(10-10) hexagonal CaLa2Ag6 surface (P6/mmm), 21.4 Å thin film | r2SCAN | vacuum work function 3.4 eV
(110) orthorhombic Ti3CN2 surface (Cmcm), 8.0 Å thin film | r²SCAN+rVV10 | vacuum work function 3.7 eV
Hf3Zr3GaSb2 (P-62m), (10-10) surface, 19.5 Å film | r2SCAN | vacuum work function 3.7 eV
(001) cubic YPo surface (Fm-3m), 12.5 Å thin film | LDA | vacuum work function 3.5 eV
(100) tetragonal Ni6SnTe2 surface (I4mm), 7.5 Å thin film | HSE12s | vacuum work function 4.6 eV
(110) tetragonal TaCu2Al surface (P4mm), 6.0 Å thin film | HISS | vacuum work function 4.3 eV
hexagonal SnAsSe3 (P6_3mc), sheet, 2 monolayers | MS-PBEl | vacuum work function 5.0 eV
tellurium trioxide, Cl replacing O (Cl(O)) in a sheet, substituted fraction x = 1/24 | HSE06 (remark: doubtful) | vacuum work function 6.6 eV
Fe5CoNi4, (110) film, about 8 Å thick ({310} on the underlying tetragonal axes) | HSE06 (remark: doubtful: the cells may be in different spin or electronic states, so their differences needn't come from the stated change) | vacuum work function 4.1 eV
Nb2WS4Se2, P replacing Se (P(Se)) in a sheet, substituted fraction x = 1/8 | HSEsol (remark: doubtful) | vacuum work function 6.2 eV
(001) orthorhombic Ti2NbSi6 surface (C222), 6.6 Å thin film | PBEsol | vacuum work function 3.9 eV
(100) tetragonal CaFeCoC2 surface (I-4m2), 10.2 Å thin film | r²SCAN+rVV10 | vacuum work function 4.3 eV
Y2ScAg (P4/mmm), (110) surface, 4.9 Å film | r²SCAN+rVV10 | vacuum work function 2.9 eV
(100) tetragonal ScZrTiAl surface (P4/nmm), 10.4 Å thin film | HSE06 | vacuum work function 3.5 eV
ScHfAg, (001) film, thickness ≈ 12 Å, indexed as {001} in the underlying tetragonal cell | optB86b-vdW | vacuum work function 3.9 eV
CrGe2 (Pnma), (001) surface, 4.1 Å film | HSE06 | vacuum work function 4.4 eV